Simulation summary

Q: What does r2SCAN+rVV10 give for hexagonal MoSe₂(0001) grown on rhombohedral MgB₉N(101̄1), coincidence cell 2?
A: The work of separation is 0.523 J/m², the shortest distance across is 2.29 Å and the interface dipole is -0.328 eV.